r2SCAN+rVV10 gives the reaction Si-Si + HCl → Si-Cl + H-Si of one molecule with one Si-Si bond in hydrogenated a-SiC containing 42 atom % H (Si40C44H60 supercell) (min. found across such bonds) (remark: barely checked against measurements; the glass is a bond-switching model; probably about 0.2 eV too low, to judge by coupled cluster on molecules) an ETS (vs. free gas + empty glass) of 0.26 eV. RPBE + harmonic transition-state theory on rescaled rev-vdW-DF2 geometries and vibrations gives N diffusion toward the bulk at the Ir(111) surface (most weakly bound atom of a 5.2 atoms/nm² N adlayer (3 per cell), the rest remaining adsorbed, from its most stable subsurface site within 2.15 Å of the surface to its most stable site at a depth of 2.15–4.3 Å) (remark: not checked against measurements) a log10 k (k in s⁻¹) at 200 °C of -17.2, a log10 k (k in s⁻¹) at 300 °C of -11.9 and a log10 k (k in s⁻¹) at 400 °C of -8.2. ωB97X-D3(BJ) gives gaseous TiO(OH)2⁺ (doublet, cation of: dihydroxooxotitanium) a Ti Hirshfeld charge of 1.08 e, a Hirshfeld atomic charge of the terminal O on the Ti centre of -0.08 e, a Hirshfeld partial charge of each hydroxide ligand of 0.00 e, an unpaired spin population on titanium from Hirshfeld analysis of -0.03, a Hirshfeld spin population ρ_spin of the single-atom O substituent on the central Ti of 0.95 and a sum of the O and H Hirshfeld spin populations in each hydroxo ligand of 0.04. r2SCAN+rVV10 gives a cluster of 3 Rh atoms on the bare GaN(10-10) surface (most stable three-dimensional or standing geometry) (remark: the heaped form may be barely stable, or a saddle) a shortest Rh-Rh internuclear distance in the cluster of 2.35 Å, a shortest interatomic distance to N in the surface of 2.28 Å, a Bader net charge on the supported cluster (positive = electron-deficient) of 0.20 e, a net Hirshfeld spin moment of the cluster of 4.7 μB and an E_adh, frozen free-cluster reference (positive = bound) of 5.06 eV. RPBE//r2SCAN+rVV10 predicts that β-Si3N4(0001) bearing 6.0 NH2 and 6.0 NH per nm², following the adsorption of 0.7 HCl per nm² (surface area of 1.50 nm² per cell) has a modification-induced vacuum level shift, measured against the potential deep inside the slab of 0.82 eV. rev-vdW-DF2 predicts that the reaction MoH(EtCp)* → Mo(EtCp)* + H* on Mo(110) (remark: this method missed its lab check) has an intrinsic activation energy of the surface step, from the adsorbed reactant of 0.54 eV. RPBE//rev-vdW-DF2 predicts that O-adatom-covered hexagonal MoSi2(10-11) (Si-terminated) (in-plane cell area 1.07 nm²) (remark: not checked against measurements; lies above a mixture of thinner and denser layers in rev-vdW-DF2) has an average formation energy per adsorbate with respect to O2 gas, 3.7 adsorbates/nm² of -3.11 eV and an average formation energy per adsorbate with respect to O2 gas, 9.4 adsorbates/nm² of -3.19 eV. r2SCAN + Boltzmann transport with a constant relaxation time predicts that Hg [R-3m] (r2SCAN structure) (remark: this method missed its lab check on Hall coefficients for a constant mean free path; the lattice has imaginary phonons at 295 K in one or more functionals) has a weak-field ordinary Hall coefficient at 295 K with the magnetic field along the a axis of -0.758 ×10⁻¹⁰ m³/C, an initial slope dρ_H/dB of the ordinary Hall resistivity at 295 K for B ∥ c (negative if electron-like) of -0.609 ×10⁻¹⁰ m³/C and a direction-averaged initial slope dρ_H/dB of the ordinary Hall resistivity at 295 K (negative if electron-like) of -0.709 ×10⁻¹⁰ m³/C. LAK on r2SCAN geometries predicts that an O atom (bonded to 1 In and 2 Ga; 1.62 Å from the defect) at interstitial H (charge -1; as a hydroxyl; nearest metals Zn at 2.5 Å, Ga at 2.6 Å, Zn at 2.6 Å, Ga at 2.8 Å and In at 2.8 Å) in amorphous InGaZnO4 (cooled at 270 K/ps) (remark: such values missed their lab check; a learned potential made the glass; it may ionize in a larger cell; metals trap two of the electrons, and in HSE06 such forms are almost never as stable as charge +1) has a ¹⁷O C_Q of 3.43 MHz. transition-state theory on PBEsol with r2SCAN+rVV10's prefactor predicts that a single Mo adatom on the W(110) surface alloy with 25 at.% Si in the outermost layer (remark: not checked against measurements; the added element's arrangement is assumed) has a per-path rate constant for hopping in the lowest-barrier direction at 25 °C of 3.4e-08 s⁻¹, a per-path rate constant for hopping in the lowest-barrier direction at 100 °C of 0.00038 s⁻¹, a per-path rate constant for hopping in the lowest-barrier direction at 250 °C of 15 s⁻¹ and a per-path rate constant for hopping in the lowest-barrier direction at 400 °C of 5600 s⁻¹. PBE0-D3(BJ)//ωB97X-D3(BJ) gives the CHF2CFOCH2CF3⁺ + F + 2e⁻ channel in electron ionization of gaseous CF3CH2OCF2CHF2 (parent molecule: 1,1,2,2-tetrafluoroethyl 2,2,2-trifluoroethyl ether) a thermochemical onset at 0 K of 12.68 eV. r²SCAN predicts that Al-doped antipolar orthorhombic Pbca HfO2 with 6.25% Al on the cation sites and 1.56% charge-compensating O vacancies on the O sites (coherent with the (111) plane of the polar phase at -1% biaxial strain, in its own most stable orientation, one SQS supercell (Hf30Al2O63)) (remark: not checked against measurements) has an energy difference from the polar Pca2_1 film, E − E_film(Pca2_1) of -0.1 meV per formula unit. RPBE ΔSCF on r2SCAN+rVV10 geometries gives an O atom (bonded to H and C, and to Ru of the surface) of intact adsorbed EtCOOH on clean RuAl(110) (adsorbed at a surface density of 1.00 × 10¹⁴ per cm²) (remark: not checked against measurements) a core-level O 1s binding-energy shift (relative to O bonded to H and C in gaseous EtCOOH, after adding the adsorbate-free surface's work function) of -2.13 eV. PBE0-D3(BJ)//ωB97X-D3(BJ) predicts that the product complex in the Hf(SiH3)F3 + HF silylation channel of the gas-phase HfF4 + SiH4 reaction (spin-zero state) (remark: not checked against measurements) has a H(298 K) − ΣH(free reactants, 298 K) of 168.0 kJ mol⁻¹. B2GP-PLYP-D3(BJ)//ωB97X-D3(BJ) predicts that the gas-phase ion-pair formation e⁻ + SiMe2F(NHSiMe3) → SiMe2F⁻ + NHSiMe3⁺ (rearranged) + e⁻ (remark: not checked against measurements) has a thermochemical onset at 0 K of 9.67 eV. r2SCAN + T-matrix and Boltzmann transport gives Si on N's site in BN [F-43m] (charge -1, no free-carrier scattering, 1e20 defects/cm³) (remark: this method missed its lab check on dopants that give free carriers; the defect's scattering is probably a little low) a 300 K lattice thermal conductivity with phonon MFPs boundary-limited to 20 nm of 55.3 W/m-K, a 300 K lattice thermal conductivity with phonon MFPs boundary-limited to 100 nm of 139 W/m-K and a 300 K lattice thermal conductivity with phonon MFPs boundary-limited to 1000 nm of 289 W/m-K. r2SCAN+rVV10 gives the band of the Si-C stretch of CH3 bonded to Si (mixed with the wag of SiH2 bonded to C and Si; one mode per cell) at the reacting site after the step SiH3CH3(g) → SiH2CH3* + H* (at two bonded surface atoms (bare Si and bare Si)) on Si(110) with adsorbed H covering the rest of the surface (in-plane cell area of 1.3 nm²) (remark: the product may have lower forms) an average interatomic distance in the bonds that stretch of 1.874 Å, an interatomic force constant along the bond axis, from the Cartesian Hessian of 14.1 eV/Å² and a proportion of the band due to the named motion of 60 %. r2SCAN-D4//ωB97X-D3(BJ) gives the reactant complex of the gas-phase protolysis WCl5 + (CH3)3CNH2 → W((CH3)3CNH)Cl4 + HCl (doublet) (remark: not checked against measurements; strong spin-orbit coupling is left out) a H(298 K) − ΣH(free reactants, 298 K) of -122.4 kJ mol⁻¹. scalar-relativistic MP2 gives an isolated neutral Ni–Ge atom pair (unrestricted formalism, lowest electronic state obtained) (remark: unlike r2SCAN's) a Nα − Nβ at R = 0.7 Å of 0.00, a Nα − Nβ at R = 0.8 Å of 0.00, a Nα − Nβ at R = 1.2 Å of 0.00 and a Nα − Nβ at R = 1.3 Å of 0.00. RPBE on rescaled r2SCAN geometries gives a free-standing 1.33 nm diameter [110] nanowire of Au [Fm-3m] (23 atoms per repeat, 300 K, current along the wire) (remark: not checked against measurements) a ballistic conductance Gb of 16.9 G₀, a ballistic Landauer conductance per cross-sectional area G/A of 0.913 ×10¹⁵ S/m², a ballistic conductance per unit area relative to bulk of 1.05 and a conductivity ratio σ/σ_bulk assuming equal, constant relaxation times of 1.02. r2SCAN+rVV10 gives HfI4 over a complete fcc-hollow H adlayer on Co(0001) (adsorbed without dissociation, 1.19/nm²) a distortion energy of the surface on adsorption of 0.01 eV, an adsorbate preparation energy of 0.00 eV, an interaction energy of the deformed adsorbate and surface of -0.67 eV, a change in nonlocal dispersion energy on adsorption of -0.57 eV, a ZPE change on adsorption of 0.00 eV and a highest-frequency harmonic mode of the adsorbate of 218 cm⁻¹. ωB97M-V without VV10//ωB97X-D3(BJ) gives gaseous P(SH)2 (name: bis(sulfanyl)phosphorus) a μ_tot of 0.93 D. r²SCAN gives an O atom (neighbours Zn at 1.93 Å (which has 4 O), Zn at 2.05 Å (4 O), In at 2.07 Å (4 O), Zn at 2.39 Å (5 O); 2.74 Å from the defect) at interstitial H (charge 0; as H on metal; nearest metals In at 2.2 Å, Ga at 2.7 Å, Ga at 2.9 Å, Zn at 3.0 Å and Zn at 3.0 Å) in a-InGaZnO (In:Ga:Zn = 1:3:2) (remark: a learned potential made the glass; this form is never the stable one in HSE06) a s-channel spin population in the atom's projector augmented-wave sphere of 0.001 electrons and an on-site p spin magnetisation within the PAW radius of 0.065 electrons. a collision-limit estimate on ωB97M-V//PBE0-D3(BJ) predicts that the gas-phase reaction Zn(OH)2 → Zn(OH) + OH (remark: not checked against measurements) has an upper-bound log10 k(p→∞) at 200 °C, with k in s⁻¹ of -27.7, an upper-bound log10 k(p→∞) at 300 °C, with k in s⁻¹ of -19.8 and an upper-bound log10 k(p→∞) at 400 °C, with k in s⁻¹ of -14.3. HSE06 on r2SCAN+rVV10 geometries predicts that wz-GaN with a cation-site Y concentration of 33.3% ((0001) film with εxx = εyy = 0% in the film plane, one Ga32Y16N48 SQS supercell, all dipoles reversed together via the layered hexagonal structure) has a calculated E_gap (at the transition state) of 2.66 eV. r2SCAN+rVV10 gives Cu at an interstitial site (Cu_{i}) in zinc-blende aluminum antimonide (remark: the guest may have taken a host atom's site; this charge state isn't settled) a Bader charge of the Cu atom in charge state -1 of -0.27 e. RPBE at r2SCAN's lattice predicts that the W-Si pair (W_{Hf}–Si_{Hf}) in monoclinic hafnium oxide (charge +2, C1 symmetry, local vibrational mode: the highest of 2, mainly a stretch of O-Si) (remark: its lab check passed, but had no case like this) has a harmonic wavenumber of 936 cm⁻¹. ωB97M-V/SMD//B3LYP-D4 gives Al(OH)F(H2O)–OAl(OH)2(H2O) + H3O⁺(aq) (Al–O acid hydrolysis, Al2O3 cluster model) (3 extra explicit H2O, [etchant] = 1 M, hydrolysis pathway) (remark: this method missed its lab check; the metal has fewer neighbors than in many solids, so may react far more easily than its film; the metal may hold too few waters; ωB97M-V's barriers on metals are below measured ones; forms with a further bridge, which can be much lower, were left out) a Gibbs energy of activation at 25 °C taken as the largest increase from the reactants or any preceding minimum of 62.9 kJ mol⁻¹ and a log10(k_Eyring/s⁻¹) per bond at 25 °C with 1 mol/L etchant of 1.8. LDA predicts that wurtzite AlN with Y on 25% of the cation sites, with the dopants confined to every second basal plane (stress-free, Al36Y12N48 cell) (remark: the same calculation in r2SCAN+rVV10 missed its lab check) has a high-frequency dielectric constant perpendicular to the c axis of 5.54 and an out-of-plane optical dielectric constant (parallel to c) of 5.34. r2SCAN+rVV10 gives the etch step (*Ge)3GeH + HF(g) + H2O(g) → (*Ge)2GeHF + *GeH + H2O(g) (HF breaking the Ge-Ge back bond, with H2O as the proton's relay) on hydrogen-terminated germanium (111) with one Ge-H bond per top-layer atom (simulation cell of 1.25 nm²) a change in zero-point energy from the adsorbed reactant to the transition state of -0.15 eV, a ZPE(TS) − ZPE(separated reactants) of 0.00 eV, a ZPE correction to the coadsorption energy of both molecules before reaction of 0.15 eV and a ΔZPE of reaction (isolated reactants to isolated products) of 0.01 eV. rev-vdW-DF2 predicts that the fragmentation of surface-bound CF3CO into surface-bound CF3 and CO on the (111) face of rhodium initially covered by 4.0 CO/nm² (in-plane cell area 1.01 nm²) (remark: not checked against measurements) has a ΔE of reaction with adsorbates at infinite separation of -0.73 eV. r²SCAN predicts that ZnO (P63mc) with Br on 2.78% of the O sites (1.2×10²¹ cm⁻³) (periodic array of neutral dopants, at the undoped r2SCAN lattice, no spin-orbit coupling) (remark: the same calculation in HSE06 missed its lab check) has a Fermi level position with respect to the valence band edge (EF − Ev) of 2.452 eV, a blue shift of the absorption edge of 1.357 eV, an optical (conductivity) effective mass of electrons of 0.469 m_0 and an unscreened Drude plasma energy of 1.86 eV.